First-principles data

formula, symmetry, system, method, remark, result
Ni4Cu5Al3, "P3m1, trigonal", -, PBEsol+DMFT, -, maximum dynamically screened moment of a d shell in the paramagnetic state 0.095 μ_B; maximum instantaneous local moment of a d shell 0.993 μ_B; quasiparticle mass enhancement factor m*/m_b 1.246
CdHgZnTe3, "P3m1, trigonal", -, Stillinger-Weber (force field), without LO-TO splitting, highest phonon wavenumber at q = 0 (without LO–TO splitting) 263 1/cm
LiAlTiSe4, "I-4, tetragonal", -, r2SCAN, -, computed min. direct gap 1.932 eV
SrTi3O7, P21/m, -, GW (G₀W₀@HSE06), -, computed min. direct gap 5.119 eV
ZrSi2, Cmcm, +1.5% uniaxial strain along [100], MVS, "doubtful: the k-mesh, or the interpolation on it, may be too coarse", density of electronic states g(E) within roughly 0.2 eV on either side of the Fermi level 0.232 states/eV per atom
VIn3O6, R3, spins alternating (0001) planes, r2SCAN, -, magnetic moment 0.00 μ_B/atom
CdZn2S2Se, "R3m, rhombohedral", -, PBEsol, -, unit-cell edge length a 3.929 Å; cell length c 29.58 Å; mass density 4.867 g cm⁻³; average nearest-neighbour interatomic distance 2.388 Å
Sr2CaGa2P4, "P1, triclinic", -, PET-MAD-S 1.6 (machine-learned potential), -, cell volume per atom 24.0 Å^3/atom
La2MnZnAs2S2, "P-4m2, tetragonal", biaxially strained by +1% in the (100) plane, PBEsol, -, largest local magnetic moment (spin contribution) 3.662 μ_B; strain-induced change in total energy 0.825 meV/atom; avg. in-plane stress (+ = tension) 0.718 GPa
SrRuTeO6, "P312, trigonal", biaxially strained by -2.25% in the (0001) plane, r2SCAN, -, cell volume per atom 13.9 Å^3/atom
PbSnSeTe, P4mm, +1.5% uniaxial strain along [001], PBEsol, -, unit-cell edge length a 4.384 Å; cell length c 12.65 Å; mass density 7.271 g cm⁻³; average nearest-neighbour interatomic distance 2.972 Å; smallest first-neighbour distance of selenium 2.823 Å; longest Se–neighbour distance in the first coordination sphere 3.320 Å
CoNiPt2, "P-6m2, hexagonal", -, EAM (force field), -, compression modulus 231 GPa
InSe, -, "sheet, +0.8% uniaxial strain along a shortest lattice vector", GLLB-SC, doubtful, direction-averaged hole mass m_h (harmonic mean) 4.046 mₑ
Nb2MoPt, "P4/mmm, tetragonal", -, PBEsol, -, density of electronic states g(E) within roughly 0.2 eV on either side of the Fermi level 0.901 states/eV per atom; Fermi-surface average of v_F 3.908 10⁵ m/s
Nb8Mo, "I4/mmm, tetragonal", -, PET-OMat-S (machine-learned potential), -, elastic stiffness coefficient c11 238.3 GPa; elastic stiffness coefficient c12 144.3 GPa; elastic stiffness coefficient c13 145.5 GPa; elastic stiffness coefficient c33 246.3 GPa; elastic stiffness coefficient c44 -1.26 GPa
C12H32N2Se9, C2, -, HSE06+D3(BJ), -, cell volume per atom 12.6 Å^3/atom
Fe3Co3Ni2, "P4mm, tetragonal", -, PBEsol, -, mass density 8.865 g cm⁻³; average nearest-neighbour interatomic distance 2.404 Å; unit-cell edge length a 2.836 Å; cell length c 10.75 Å; average distance from the Ni site to its first coordination shell 2.522 Å
Mn4Sb2AsP, "P-3m1, trigonal", -, r2SCAN, -, cell volume per atom 17.9 Å^3/atom
C10H6B2F4N4, "C2/m, monoclinic", -, GW (G₀W₀@r2SCAN), -, computed band gap 6.68 eV
AgGaTe2, "Amm2, orthorhombic", -, WC, -, density of electronic states g(E) within roughly 0.4 eV on either side of the Fermi level 0.282 states/eV per atom
Ga2B4As3Sb3, "P3m1, trigonal", -, r2SCAN+rVV10, -, E_form 0.09 eV per atom
LuCuO2, "R-3m, rhombohedral", -, r2SCAN, -, isotropic shear modulus μ (Hill approximation) 38.31 GPa; isotropic Young's modulus in the Voigt–Reuss–Hill (VRH) scheme 105.0 GPa; elastic stiffness coefficient c11 196.3 GPa; elastic stiffness coefficient c12 67.26 GPa; elastic stiffness coefficient c13 102.5 GPa
Nb3Mn5Co3Al, "P3m1, trigonal", -, OFR2, doubtful: it includes the strain energy of another functional's geometry, E_form -0.21 eV per atom
BeCu2ZrS4, "I-42m, tetragonal", -, r2SCAN, -, E_form -1.01 eV per atom